Simulation summary

compound  case  theory  remark  local s spin magnetization inside the PAW sphere [electrons]  p contribution to the atom's net spin in its projector augmented-wave (PAW) sphere [electrons]  d contribution to the atomic spin moment inside the PAW sphere [electrons]
amorphous InGaZnO$_4$  Ga atom (neighbours O at 1.81, 1.84 and 1.96 Å; nearest metal Ga at 2.98 Å; 1.98 Å from the defect) with the most spin in its sphere at an O vacancy (charge +1; the missing O was bonded to 1 In, 2 Ga and 1 Zn; nearest metals Ga at 2.0 Å, In at 2.4 Å, Ga at 2.5 Å, Ga at 2.8 Å and Zn at 2.9 Å)  r2SCAN  a learned potential made the glass; it may ionize in a larger cell; this form is never the stable one in HSE06  0.116  0.098  0.004